With HSE06+BSE, we obtain for K6OS2 (P-3m1) a median of the optical transition energies of 5.385 eV. Calculations on Zn$_2$C (Fm-3m, cubic) with mBJ yield a median of the optical transition energies of 4.684 eV. Calculations on LuKF4 (P4/mmm) with HSE06+BSE yield a median of the optical transition energies of 11.78 eV. Calculations on ordered Zn$_{0.5}$Cd$_{0.5}$CN$_2$ (P-3m1, trigonal) ((3+3) SL) with HSE03 yield a median of the optical transition energies of 8.109 eV. Calculations on cubic BAs (F-43m) with HSE06+BSE yield a median of the optical transition energies of 5.732 eV. With AM05, we obtain for Rb$_2$Sn$_2$AsBi (P3m1, trigonal) a median of the optical transition energies of 2.229 eV. Calculations on ordered Zn$_{0.5}$Cd$_{0.5}$S$_{0.5}$Se$_{0.25}$Te$_{0.25}$ (C2, monoclinic) ((1+1) SL) with r²SCAN yield a median of the optical transition energies of 5.577 eV. Calculations on BiSbNb$_2$O$_8$ (Cm, monoclinic) ((1+1) SL) with r²SCAN yield a median of the optical transition energies of 6.136 eV. With GGA-PBEsol, we obtain for ordered GeSe$_{0.25}$S$_{0.25}$Te$_{0.5}$ (Pm, monoclinic) ((1+1) SL) a median of the optical transition energies of 2.389 eV. Calculations on rhombohedral potassium niobium oxide with HSE06+BSE yield a median of the optical transition energies of 7.064 eV. With HSE, we obtain for Ge2STe (Pm) a median of the optical transition energies of 3.006 eV. Calculations on HfZrSSe3 (Pm) with rev-vdW-DF2 yield a median of the optical transition energies of 2.439 eV. With TM, we obtain for MgZnC (P4/nmm, tetragonal) ((3+3) SL) a median of the optical transition energies of 4.152 eV. Calculations on gallium orthophosphate (I-4, tetragonal) with DSH yield a median of the optical transition energies of 17.82 eV. Calculations on AlGaS$_2$Te (Imm2, orthorhombic) ((1+1) SL) with DSH yield a median of the optical transition energies of 7.137 eV. With HSE, we obtain for chalcopyrite CuBS$_2$ a median of the optical transition energies of 7.411 eV. Calculations on AgAuO2 (P2/m) (1 + 1 superlattice) with HSE06+D3(BJ) yield a median of the optical transition energies of 2.544 eV. Calculations on ordered Sn$_{0.5}$Ge$_{0.5}$Se$_2$ (P222$_1$, orthorhombic) ((4+4) SL) with GW (G0W0 from r2SCAN) yield a median of the optical transition energies of 5.832 eV. Calculations on Ga$_2$S$_2$Te (I4$_1$md, tetragonal) with DSH yield a median of the optical transition energies of 6.821 eV. Calculations on CeZrS$_4$ (P4/nmm, tetragonal) ((2+2) SL) with HSE yield a median of the optical transition energies of 4.207 eV. Calculations on SrPbH$_2$O$_2$ClBr (P3m1, trigonal) ((1+1) SL) with HSE yield a median of the optical transition energies of 8.897 eV. With GGA-PBEsol, we obtain for Rb$_2$CuAuC$_4$ (P4/mmm, tetragonal) ((2+2) SL) a median of the optical transition energies of 4.431 eV. With MS0, we obtain for ordered MgSn$_{0.5}$Ge$_{0.5}$O$_3$ (C2/m, monoclinic) ((1+1) SL) a median of the optical transition energies of 10.24 eV. Calculations on PbSeS (P21212) (2 + 2 superlattice) with HSE yield a median of the optical transition energies of 4.553 eV. Calculations on potassium peroxide (Cmce, orthorhombic) with PBEsol+D3(BJ) yield a median of the optical transition energies of 9.319 eV. Calculations on Ga$_2$VPO$_8$ (P-4, tetragonal) ((1+1) SL) with HSE yield a median of the optical transition energies of 10.82 eV. Calculations on AlGaSSe$_2$ (Imm2, orthorhombic) ((1+1) SL) with HSE yield a median of the optical transition energies of 7.088 eV. Calculations on Zn2Cd2SeTe3 (R3m) (2 + 2 superlattice) with HSE yield a median of the optical transition energies of 5.417 eV. Calculations on chalcopyrite CuBSe$_2$ with TASK yield a median of the optical transition energies of 6.020 eV. Calculations on MgVIrZn (F-43m, cubic) with r²SCAN yield a median of the optical transition energies of 1.295 eV. Calculations on SbNbO4 (Cmc21) with r²SCAN yield a median of the optical transition energies of 6.400 eV. With M08-SO, we obtain for Be8CoIrAl2 (P-4m2) (2 + 2 superlattice) a median of the optical transition energies of 6.182 eV.